{"compound": "tetragonal Sr3HfO5", "space_group": "P4/mbm, tetragonal", "system": "substitutional lanthanum on the strontium site", "method": "the study of a defect in HSE06 (with r²SCAN+rVV10's lattice and size correction)", "HSE06 lanthanum donor ionization energy [eV]": 0.04, "defect acceptor ionization energy EA − EV calculated with HSE06 [eV]": 5.11, "HSE06 energy separation between the deepest defect level and the nearest band edge [eV]": 0.04}